Computed values

formula; functional; remark; result
cubic ZnSe (110) on top of cubic InP (110); r²SCAN+rVV10; -; "ideal work of separation (W_sep) 1.36 J m-2; d_min (film–substrate) 2.33 angstrom; interface dipole Δ 0.108 eV"
P63/mmc Nb2GaC(0001) on P63mc AlN(0001)A; r²SCAN+rVV10; this method failed a lab check: work of separation; ideal work of separation (W_sep) 4.47 J m-2
cubic InP (100) on top of cubic KMnF3 (100); r²SCAN+rVV10; -; "ideal work of separation (W_sep) 0.800 J m-2; d_min (film–substrate) 2.21 angstrom; interface dipole Δ 0.573 eV"
fcc Au (100) on top of tetragonal Ta2Se (001); r²SCAN+rVV10; -; "ideal work of separation (W_sep) 0.873 J m-2; d_min (film–substrate) 2.65 angstrom; CPD 1.38 eV"
cubic BaSnO3 (100) on top of orthorhombic SrZrO3 (010); r²SCAN+rVV10; -; "ideal work of separation (W_sep) 3.10 J m-2; d_min (film–substrate) 2.03 angstrom; interface dipole Δ 1.55 eV"
hexagonal WC (10-10) on top of cubic Co2MnGa (100); r²SCAN+rVV10; -; "ideal work of separation (W_sep) 6.02 J m-2; d_min (film–substrate) 1.97 angstrom; CPD 1.16 eV"
body-centered tetragonal In (101) on top of cubic BAs (111)A, fit 2; r²SCAN+rVV10; this method failed a lab check: work of separation; ideal work of separation (W_sep) 1.96 J m-2
cubic TaC (100) on top of cubic HfN (100); r²SCAN+rVV10; -; "ideal work of separation (W_sep) 3.95 J m-2; d_min (film–substrate) 2.20 angstrom; CPD 1.47 eV"